According to r2SCAN meta-GGA, interstitial carbon at the asymmetric Σ27 grain boundary (1 -4 1)/(-11 -4 5) in body-centred cubic molybdenum (35.4° misorientation) (site 14 of 67, sorted from most to least stable with an ML potential, 0.79 solute atoms nm⁻²) (remark: not checked against measurements) has a segregation energy from its most stable site in bulk Mo (negative if bound) of -1.52 eV.
According to r2SCAN+rVV10, a substrate-free Hf₀.₅Zr₀.₅O₂ film with a thickness of 5 cation layers, cut parallel to the (111) plane of the polar Pca21 crystal (polarization along c, alternating Hf/Zr cation planes, 45 Å² surface cell with 1 O added per face in a peroxo configuration) (remark: the same calculation in HSE06 missed its lab check; the k-mesh can miss a band edge) has an ionisation energy (from the bulk band edge, polarization's positive face) of 6.51 eV and an ionisation energy (from the bulk band edge, polarization's negative face) of 8.39 eV.
At the HISS level, interstitial F in InGaZnO4 (P2/m) (with its cations ordered, net spin 3 μB at charge +2 and 2 μB at charge +1, in a metastable form at charge +1) (remark: the same atoms are lower as another defect; this method missed its lab check) shows a transition level above valence band (+2/+1) of 0.53 eV and a transition level below conduction band (+2/+1) of 3.52 eV.
At the CCSD(T)//ωB97X-D3(BJ) level, the gas-phase electron-impact dissociative ionization e + PbOCl → PbO⁺ + Cl + 2e (remark: not checked against measurements) shows a thermochemical threshold energy at 0 K of 10.99 eV.
At the PBEsol + non-self-consistent spin-orbit coupling on rescaled r2SCAN geometries level, an isolated [100] nanowire with a diameter of 0.59 nm, made of rhodium silicide (P2₁3, no. 198) (10-atom Rh₅Si₅ repeat unit) (remark: partly reconstructed from the ideal cut) shows a density of states at the Fermi level of 0.103 states/(eV atom).
According to RPBE//rev-vdW-DF2, the surface reaction CH₃C(O)CCHC(CCH)CH(C)CH₂_ads → CH₂CH(C)C(CCH)CHC_ads + CH₃CO_ads over Ru(10-15) has an activation barrier from the adsorbed reactant of 0.63 eV.
At the LAK on r2SCAN geometries level, an O atom (bonded to 2 In and 1 Ga; 3.02 Å from the defect) at an O vacancy holding two H (charge 0; as two H on metals; the missing O was bonded to 3 In and 1 Ga; nearest metals Ga at 1.9 Å, In at 2.3 Å, In at 2.3 Å, In at 2.4 Å and In at 3.5 Å) in amorphous phase of In-Ga-Zn-O with 5:1:3 cation stoichiometry (remark: such values missed their lab check; a learned potential made the glass) shows a quadrupole coupling C_Q of ¹⁷O of 5.58 MHz.
At the HISS level, N-vacancy defect near the interface between Si₂N₂O and Si(001) (depth 3.2 Å in a-Si₂N₂O from interface 2, site with 3 Si bonds, Fermi level at the Si valence-band maximum, referenced to N₂ molecules) (remark: one site in one model; not checked against measurements) shows a formation energy (charge +1) of 2.91 eV, a formation energy (charge 0) of 4.45 eV and a formation energy (charge -1) of 5.56 eV.
At the ωB97M-V//r2SCAN+rVV10 level, the reaction Al* + 3 F* + Hhfac(g) → Al vacancy + AlF2(hfac)(g) + HF(g) at a top Al atom (originally bonded to 2 O and 2 F) on non-crystalline Al₂O₃ with 7.2 F atoms per square nanometre (periodic surface cell, 1.11 nm² in area) (remark: r2SCAN+rVV10 missed its lab check on which materials etch; one patch of a glass that a learned potential made; the surface is metastable, as it has a lower form) shows an overall reaction energy per atom removed of 2.23 eV.
According to HSE06 on r2SCAN+rVV10 geometries, Al/Ga co-doped ZrO₂ (3.12/3.12 cat.%, antipolar o-phase, Pbca) with 1.56% of its O sites vacant for charge balance (fully relaxed, single Zr₃₀AlGaO₆₃ SQS) (remark: not checked against measurements) has a highest filled level relative to the polar Pca21 phase's (aligned at the anions) of 0.00 eV and a lowest empty level relative to the polar Pca21 phase's (aligned at the anions) of 0.09 eV.
At the HSE06 hybrid DFT level, wurtzite-type ZnO with beryllium substituted on 50% of the cation sites (fully relaxed, single Zn₂₄Be₂₄O₄₈ SQS) (remark: the same calculation in r2SCAN+rVV10 missed its lab check) shows an optical permittivity perpendicular to c of 3.35 and an optical permittivity along c of 3.42.
At the rev-vdW-DF2 level, the band of the Mo-O stretch of O bonded to Mo (mixed with the twist of NH2 bonded to Al and Mo; bend of NH bonded to three Al; the lower in wavenumber of 2 such; one mode per cell) at the reacting site after the step N-H* + MoO2Cl2 → N-MoO2Cl* + HCl on AlN(10-10) with NH₂ and H coadsorbed one per site on all first-layer Al and N atoms respectively (computational cell 0.9 nm² in area) (remark: the product may have lower forms) shows a harmonic wavenumber of 883 cm-1.
At the B3LYP-D4/C-PCM with no outer waters level, aqueous [WO2F3(OH)]²⁻ (distorted octahedral, singlet) shows a highest harmonic wavenumber of 3794 cm-1.
According to scalar-relativistic r2SCAN, the Cd + Os system (two neutral atoms in free space) (lowest-lying electronic state obtained) has an energy of the next electron configuration found above the lowest (1.1 Å apart) of 0.26 eV, an energy of the next electron configuration found above the lowest (1.2 Å apart) of 0.02 eV, an energy of the next electron configuration found above the lowest (1.3 Å apart) of 0.29 eV, an energy of the next electron configuration found above the lowest (1.4 Å apart) of 0.24 eV, an energy of the next electron configuration found above the lowest (1.5 Å apart) of 0.07 eV and an energy of the next electron configuration found above the lowest (1.6 Å apart) of 0.13 eV.
According to HSE06 hybrid DFT, C on O's site next to Mg on Hf's site in HfO2 (Pca21) (in its lowest form at each charge) (remark: the supercell may bias an open shell's anisotropy; not checked against measurements) has a change in formation energy at a hydrostatic volume change of -1.5% (charge +1, Fermi level at the valence band top) of 27 meV, a change in formation energy at a hydrostatic volume change of +1.5% (charge +1, Fermi level at the valence band top) of -42 meV, a change in formation energy at -2% biaxial strain in the (001) plane (charge +1, Fermi level at the valence band top) of 37 meV, a change in formation energy at +2% biaxial strain in the (001) plane (charge +1, Fermi level at the valence band top) of -129 meV, a change in formation energy at -1% strain under uniaxial stress along [100] (charge +1, Fermi level at the valence band top) of -32 meV and a change in formation energy at +1% strain under uniaxial stress along [100] (charge +1, Fermi level at the valence band top) of 26 meV.
At the transition-state theory on rev-vdW-DF2//r2SCAN+rVV10 level, the reaction Ru(tmm)(CO)3 → Ru(tmm)(CO)2* + CO* (Ru(tmm)(CO)3 = tricarbonyl(trimethylenemethane)ruthenium) at a full inhibitor layer of trichloro(propyl)silane (bound by Si(nPr)Cl3 → SiC3H7Cl2* + Cl*; 2.0 per nm²), less one molecule per cell, on clean Cu(111) (1.48 nm² surface unit cell, gas-phase pressure of 10 Pa) (remark: not checked against measurements; a higher saddle may lie on the way; the inhibitors move aside, over an unknown barrier; the product can fall back, so it assumes a further step that takes 1 s; with estimated vibrations) shows a log10 of the net rate per site in s⁻¹, ignoring competing reactions (150 °C) of -2.6, a log10 of the net rate per site in s⁻¹, ignoring competing reactions (250 °C) of -4.6 and a log10 of the net rate per site in s⁻¹, ignoring competing reactions (350 °C) of -6.0.
At the rev-vdW-DF2 level, Ir–ring bond cleavage in adsorbed Ir(cyclo[CCHCHCHCH]) on Ir(111), giving Ir* and cyclo[CCHCHCHCH]* (remark: this method missed its lab check) shows an activation barrier from the adsorbed reactant of 1.00 eV.
At the PBE0-D3(BJ)/SMD//B3LYP-D4 with 12 explicit outer waters level, the aqueous half-reaction [SnF2(OH)3(H2O)]⁻ + 2 H⁺ + 2 e⁻ ⇌ [SnF2(OH)]⁻ + 3 H2O (remark: the method's mean absolute error on like measurements is 0.19 V) shows a standard reduction potential vs SHE of 0.27 V.
At the ωB97M-V/SMD//B3LYP-D4 level, the second intermediate in the aqueous cleavage of the Si-N bond of Si(OSiH3)2(NH2)-NHSiH3 (a cluster model of silicon oxynitride) by water (3 further explicit waters, in pure water, associative path; at this point: adduct) shows a Si-N Wiberg bond order (bond to the leaving group) of 0.36, an intrinsic atomic orbital charge on the central Si of 1.81 e and an intrinsic atomic orbital charge on the leaving N of -0.93 e.
At the r2SCAN+rVV10 level, wz-AlN:Mg,Ta with 16.7% Mg and 8.33% Ta as percentages of all cation sites (film orientation (0001), +2% biaxial strain, Al₃₆Mg₈Ta₄N₄₈ simulation cell, one quasi-random structure) shows an effective coordination number of N of 3.8 and a mean bond length of N of 1.933 Å.
At the scalar-relativistic LDA level, the Zn + Cs system (two neutral atoms in free space) (collision treated classically, repulsive wall only, lowest state found, as a function of relative translational energy) (remark: not checked against measurements) shows a momentum-transfer cross section (at 100 eV) of 4.63 Å², a momentum-transfer cross section (at 300 eV) of 2.89 Å², a momentum-transfer cross section (at 1000 eV) of 1.63 Å² and a momentum-transfer cross section (at 3000 eV) of 0.857 Å².
At the r2SCAN+rVV10 level, Si-doped antipolar orthorhombic Pbca Hf₀.₅Zr₀.₅O₂ with 6.25% of the cation sites occupied by Si (in-plane lattice fixed to the polar phase's (111) plane at -1% biaxial strain, most stable orientation of this phase, one Hf₁₅Zr₁₅Si₂O₆₄ special quasirandom structure) shows a mean Bader charge of Si of 3.27 e, a mean Bader charge of Hf of 2.73 e, a mean Bader charge of Zr of 2.69 e and a mean Bader charge of O of -1.37 e.
According to DFT-LDA, rock salt Al0.83Sc0.17N with Y on 16.7% of the cation sites (stress-free, one quasi-random Al32Sc8Y8N48 cell) (remark: the same calculation in r2SCAN+rVV10 missed its lab check) has an energy relative to the wurtzite phase of 111.6 meV per formula unit.
According to r2SCAN with spin–orbit coupling, La₆Ge₃I₅ (C2/m, no. 12) (r2SCAN-optimized geometry with lattice parameters b < c < a) (remark: without dispersion, so weakly bound layers or chains may lie too far apart) has a product ρλ of resistivity and mean free path (constant mean free path, from the conductivity's mean over directions) of 72.5 ×10⁻¹⁶ Ω m².